Calculated properties

When the (010) face of TiIrSi2 in P21/m, monoclinic (film thickness 8.0 Å) is calculated with PBE, the near-Fermi-level density of states (DOS, window half-width ≈ 0.2 eV) is 0.615 states/eV per atom.
When the (0001) face of Nb2WMo2 in R-3m, rhombohedral (film thickness 9.2 Å) is calculated with PBEsol, the near-Fermi-level density of states (DOS, window half-width ≈ 0.2 eV) is 0.898 states/eV per atom.
We ran PBEsol on the (111) face of IrAl3 in Pm-3m, cubic (film thickness 11.1 Å) (remark: doubtful: the k-mesh, or the interpolation on it, may be too coarse) and found that its near-Fermi-level density of states (DOS, window half-width ≈ 0.2 eV) is 0.360 states/eV per atom.
When the (111) face of α-iron (film thickness 12.1 Å) is calculated with PBE, the near-Fermi-level density of states (DOS, window half-width ≈ 0.2 eV) is 1.185 states/eV per atom, the near-E_F spin polarization is 18.73 % and the largest atomic spin magnetic moment is 2.760 Bohr magnetons.
We ran PBE on the (10-11) face of Ga3Ge2 in R-3m, rhombohedral (film thickness 10.5 Å) and found that its near-Fermi-level density of states (DOS, window half-width ≈ 0.2 eV) is 0.402 states/eV per atom.
When the (010) face of TiMoSi2 in P-6m2, hexagonal (film thickness 5.8 Å) is calculated with PBEsol, the near-Fermi-level density of states (DOS, window half-width ≈ 0.2 eV) is 1.011 states/eV per atom.
When the (110) surface of rock-salt SnSb in Fm-3m (12.9 Å film) is calculated with PBE, the near-Fermi-level density of states (DOS, window half-width ≈ 0.2 eV) is 0.423 states/eV per atom.
When the (001) face of delta′-dititanium nitride in I41/amd, tetragonal (film thickness 11.0 Å) is calculated with PBE, the near-Fermi-level density of states (DOS, window half-width ≈ 0.2 eV) is 0.601 states/eV per atom.
We ran PBE on the (100) surface of IrO2 in P42/mnm (11.4 Å film) and found that its near-Fermi-level density of states (DOS, window half-width ≈ 0.2 eV) is 0.830 states/eV per atom.
When the (001) surface of MoNi in P4/nmm (10.9 Å film) is calculated with PBE, the near-Fermi-level density of states (DOS, window half-width ≈ 0.2 eV) is 1.580 states/eV per atom.
When the (100) face of TiNiSi2 in Pmn21, orthorhombic (film thickness 5.7 Å) is calculated with PBEsol, the near-Fermi-level density of states (DOS, window half-width ≈ 0.2 eV) is 0.721 states/eV per atom.
We ran LDA on the (10-10) face of ordered Zr0.5Ti0.5N in R-3m, rhombohedral (film thickness 3.6 Å) and found that its near-Fermi-level density of states (DOS, window half-width ≈ 0.2 eV) is 0.665 states/eV per atom.
When RuIrCo in P3m1, trigonal is calculated with PBE, the near-Fermi-level density of states (DOS, window half-width ≈ 0.2 eV) is 1.192 states/eV per atom, the average Fermi velocity is 4.151 10⁵ m/s, the near-E_F spin polarization is -7.04 % and the largest atomic spin magnetic moment is 1.244 Bohr magnetons.
We ran r2SCAN on Ta3Mo3N4 in P4mm, tetragonal and found that its near-Fermi-level density of states (DOS, window half-width ≈ 0.2 eV) is 0.313 states/eV per atom.
We ran LDA on the (111) face of L12 TiZn3 in Pm-3m, cubic (film thickness 8.9 Å) and found that its near-Fermi-level density of states (DOS, window half-width ≈ 0.2 eV) is 0.817 states/eV per atom.
We ran PBE on the (010) face of PtNiSi2 in Pmn21, orthorhombic (film thickness 16.2 Å) and found that its near-Fermi-level density of states (DOS, window half-width ≈ 0.2 eV) is 0.412 states/eV per atom.
When the (001) face of orthorhombic platinum silicide in Pnma, orthorhombic (film thickness 8.9 Å) is calculated with PBEsol, the near-Fermi-level density of states (DOS, window half-width ≈ 0.2 eV) is 0.381 states/eV per atom.
We ran PBEsol on the (100) face of BaNiS2 in P4/nmm, tetragonal (film thickness 4.3 Å) (remark: doubtful) and found that its near-Fermi-level density of states (DOS, window half-width ≈ 0.2 eV) is 0.846 states/eV per atom.
We ran PW91 on VAuZn2 in P4/mmm, tetragonal and found that its near-Fermi-level density of states (DOS, window half-width ≈ 0.2 eV) is 0.587 states/eV per atom and its average Fermi velocity is 4.078 10⁵ m/s.
We ran PBE+rVV10L on a 2D form of ZrSnS2Se2 in P2/m, monoclinic (1L) (remark: doubtful) and found that its near-Fermi-level density of states (DOS, window half-width ≈ 0.2 eV) is 0.132 states/eV per atom.
When a (0001) slab of bismuth (~8 Å thick) is calculated with PBEsol, the near-Fermi-level density of states (DOS, window half-width ≈ 0.2 eV) is 0.119 states/eV per atom.
When a sheet of vulcanite (CuTe) in Pmmn (3 layers) is calculated with r²SCAN+D3(BJ), the near-Fermi-level density of states (DOS, window half-width ≈ 0.2 eV) is 0.333 states/eV per atom.
We ran LDA on MnP-type platinum monogermanide in Pnma, orthorhombic and found that its near-Fermi-level density of states (DOS, window half-width ≈ 0.2 eV) is 0.258 states/eV per atom.
We ran PBEsol on hexagonal yttrium disilicide and found that its near-Fermi-level density of states (DOS, window half-width ≈ 0.2 eV) is 0.618 states/eV per atom.